{"compound": "C on O's site with added H near the interface of amorphous SiO2 on β-Ga2O3(-201)", "system": "3.2 Å into the β-Ga2O3 from interface 1", "method": "r2SCAN", "remark": "one site in one model; includes a wider rearrangement of the stack; an unsure charge correction; its depth differs with its charge; the passivant doesn't stay bonded at the defect; not checked against measurements", "binding energy (positive if bound) relative to interstitial H 5.2 Å into the β-Ga2O3 (Fermi level at the VBM of β-Ga2O3) [eV]": 2.17}